HSE06 hybrid DFT run on Zn2ScAl3O8 [R-3m], +0.8% biaxial strain in the (0001) plane finished: calculated minimum vertical band gap = 5.412 eV
optB88-vdW run on KF [Fm-3m] (remark: doubtful) finished: directionally averaged hole effective mass (harmonic mean) = 2.730 m_e
revPBE run on ordered Sn0.5Ge0.5Te2, free-standing 2D crystal finished: calculated band gap = 0.0 eV
PET-OMat-S (machine-learned potential) run on ordered In0.4Al0.6As [R3m] finished: K_0 = 58 GPa
HSE06 hybrid DFT run on CuPt-ordered InGaSb2 [R3m], -0.75% biaxial strain in the (0001) plane finished: calculated band gap = 0.0 eV; vs observed: unstrained Ga0.5In0.5Sb (alloy, F-43m): band gap 0.43 eV
DFT (PBEsol) run on GaB3P4 [Cm] finished: average volume per atom = 13 A^3/atom
DFT (PBE) run on ordered Ni2Ge0.25Si0.75 [Pm], ε_[001] = -2.4%, uniaxial finished: lattice parameter a = 5.174 Å, b-axis length = 3.759 Å, unit-cell parameter c = 6.950 Å, volumetric mass density = 7.695 g/cm3, avg. NN distance r_NN = 2.308 Å, minimum distance from Ni to its nearest neighbors = 2.248 Å
SCAN run on Na3InF6 [Fm-3m] finished: calculated minimum vertical band gap = 5.666 eV
DFT (PBE) run on GeCSi6 [Pm] finished: lattice parameter a = 6.101 Å, b-axis length = 3.663 Å, unit-cell parameter c = 6.443 Å, volumetric mass density = 2.920 g/cm3, avg. NN distance r_NN = 2.164 Å, interaxial angle β in the conventional cell = 90.45 degrees
LAK run on AgCu2AuSn2 [I4mm] finished: DOS near E_F (about ±0.2 eV) = 0.298 states/eV per atom
EAM (force field) run on CuZr [Pm-3m], -1.5% equibiaxial strain in (111) finished: average volume per atom = 16 A^3/atom
r2SCAN meta-GGA run on Pb2SnZrO6 [Fm-3m] finished: average volume per atom = 14 A^3/atom
MACE-MPA-0 (machine-learned potential) run on ordered In0.5Ga0.5AlO3 [R3], -0.5% equibiaxial strain in (0001) finished: average volume per atom = 10 A^3/atom
DFT (PBEsol) run on Ba2PbTiO6 [Fm-3m] finished: volumetric mass density = 7.383 g/cm3, avg. NN distance r_NN = 2.175 Å, lattice parameter a = 8.257 Å, mean Pb-site bond distance (CN = 6) = 2.165 Å
RPBE run on rock-salt YSb [Fm-3m] finished: DOS near E_F (about ±0.2 eV) = 0.138 states/eV per atom, Hill shear modulus = 33.57 GPa, polycrystalline Young's modulus (Hill) = 84.07 GPa, elastic tensor component C11 = 134.0 GPa, elastic tensor component C12 = 17.88 GPa, elastic tensor component C44 = 22.87 GPa
SCAN run on ordered Ge0.125Sn0.875 [P-43m], ε_[110] = +1.6%, uniaxial finished: DOS near E_F (about ±0.2 eV) = 0.082 states/eV per atom, strain energy per atom = 1.528 meV atom⁻¹, longitudinal stress in uniaxial tension (+) or compression (−) = 0.946 GPa